{"formula": "BeGaAsTe", "sg": "R3m, no. 160", "xc": "HSE", "calculated least direct gap [eV]": 1.73, "calculated band gap with spin-orbit coupling [eV]": 1.53}